DFT results

We ran PBE0@PBE on a 2D sheet of tungsten(IV) oxide (WO2) (2L, θ = 180°, O-over-hollow registry) and found that its electron affinity is 4.25 eV.

When a 2D sheet of tungsten(IV) sulfide (WS2) (bilayer, parallel stacking, S over W) is calculated with PBE+D3(BJ) (remark: doubtful), the electron affinity is 3.92 eV.

We ran r2SCAN+D3(BJ) on a 2D sheet of stannic sulfide (SnS2) and found that its electron affinity is 5.13 eV.

We ran GGA-PBE on a 2D sheet of molybdenum(IV) telluride (MoTe2) (2L, θ = 180°, Te-over-hollow registry) and found that its electron affinity is 3.78 eV.

When a 2D sheet of InGaS2 is calculated with SCAN (remark: doubtful), the electron affinity is 4.12 eV.

We ran PBE+D3 on a 2D sheet of indium(II) sulfide (InS) (bilayer, parallel stacking, S over In) and found that its electron affinity is 4.72 eV.